Simulation summary

## reaction Ni(tmeda)Cl2* → Ni(CH3N(CH2)CH2CH2N(CH3)CH3)Cl2* + H* on Ni/Si-terminated NiSi(111) precovered with 2.6 Si per nm², 1.54 nm² cell, tmeda: tetramethylethylenediamine
RPBE//rev-vdW-DF2 results
remark: may be bound too weakly, as this method favours another spin
transition-state energy referenced to the vapour-phase reactant: 1.73 eV

## HCN* → CN* + H* on Cu(111)
RPBE//rev-vdW-DF2 results
transition-state energy referenced to the vapour-phase reactant: 1.15 eV

## the reaction HCHO* → CH2* + O* on Si-terminated C49-TiSi2(021) (axes a < c < b)
r2SCAN+rVV10//rev-vdW-DF2 results
remark: the same calculation in rev-vdW-DF2 missed its lab check
transition-state energy referenced to the vapour-phase reactant: -1.44 eV

## elementary step SiBr3I* + * → SiBr2I* + Br* on tetragonal WSi2(112) with Si termination
optB88-vdW//rev-vdW-DF2 results
remark: the same calculation in rev-vdW-DF2 missed its lab check; the barrier may be far too high, as the path may not begin at the reactant's lowest pose; the saddle is mainly another motion than the bond's breaking
transition-state energy referenced to the vapour-phase reactant: -0.52 eV

## elementary step SiFI3* + * → SiFI2* + I* on tetragonal MoSi2(112) with Si termination
r2SCAN+rVV10//rev-vdW-DF2 results
remark: the same calculation in rev-vdW-DF2 missed its lab check
transition-state energy referenced to the vapour-phase reactant: -1.74 eV

## MoF6* → MoF5* + F* on Mo(110)
optB88-vdW//rev-vdW-DF2 results
remark: the same calculation in rev-vdW-DF2 missed its lab check; the saddle is mainly another motion than the bond's breaking
transition-state energy referenced to the vapour-phase reactant: -2.20 eV

## reaction AlH(CH3)2* → AlH(CH3)* + CH3* on Al/Ni-terminated NiAl(110) precovered with 8.5 CO per nm², A = 0.94 nm²
rev-vdW-DF2 results
remark: this method missed its lab check on clean surfaces' barriers; any barrier to entering the layer is left out
transition-state energy referenced to the vapour-phase reactant: -0.36 eV

## CH3F* → CH3* + F* on Rh(111)
RPBE//rev-vdW-DF2 results
remark: only an estimate, as no saddle converged
transition-state energy referenced to the vapour-phase reactant: 1.49 eV

## AlH2Cl(ads) → AlH2(ads) + Cl(ads) on IrAl(110) with mixed Al/Ir termination
optB88-vdW//rev-vdW-DF2 results
remark: the same calculation in rev-vdW-DF2 missed its lab check; the top lies below the separated reactants or products
transition-state energy referenced to the vapour-phase reactant: -2.62 eV

## cyclo[CH2CH2CH2CH2CH2CH2CH2CH2]* → cyclo[CH2CH2CH2CH2CH2CH2CH2CH]* + H* on Ir(111)
RPBE//rev-vdW-DF2 results
transition-state energy referenced to the vapour-phase reactant: 1.42 eV

## reaction Ru(PhEt)(chd)* → Ru(cyclo[CH2CHCHCHCHCH])(PhEt)* + H* on Ru(0001) precovered with 7.5 NH per nm², 1.59 nm² cell, PhEt: ethylbenzene, chd: 1,3-cyclohexadiene
rev-vdW-DF2 results
remark: this method missed its lab check on clean surfaces' barriers; any barrier to entering the layer is left out
transition-state energy referenced to the vapour-phase reactant: -0.17 eV

## surface reaction SiCl3N(C(CH3)(NCH3))(CH3)(ads) → SiCl2N(C(CH3)(NCH3))(CH3)(ads) + Cl(ads) on NiSi2(111) with Si termination
optB88-vdW//rev-vdW-DF2 results
remark: the same calculation in rev-vdW-DF2 missed its lab check; the saddle is mainly another motion than the bond's breaking
transition-state energy referenced to the vapour-phase reactant: -0.45 eV

## SiCl3CH3* → SiCl2CH3* + Cl* on the Si-terminated Mo3Si(110) surface
RPBE//rev-vdW-DF2 results
transition-state energy referenced to the vapour-phase reactant: 1.03 eV

## SiH3Cl* dissociation to SiH2Cl* + H* on Si-terminated IrSi(011) (cell axes ordered b < a < c)
RPBE//rev-vdW-DF2 results
transition-state energy referenced to the vapour-phase reactant: 0.28 eV

## the reaction AlH(CH3)2* → AlH(CH3)* + CH3* on Al-terminated RuAl(100) precovered with 22.3 Ru per nm², 1.07 nm² cell
rev-vdW-DF2 results
remark: this method missed its lab check on clean surfaces' barriers; the barrier may be far too high, as the path may not begin at the reactant's lowest pose; the program warned about an electronic state; the layer is metastable; further bonds break past the saddle
transition-state energy referenced to the vapour-phase reactant: -3.91 eV
change in apparent activation energy relative to the clean surface, both measured from the gas phase: -2.59 eV

## SiF(CH3)3* → Si(CH3)3* + F* on W(110)
RPBE//rev-vdW-DF2 results
transition-state energy referenced to the vapour-phase reactant: 1.27 eV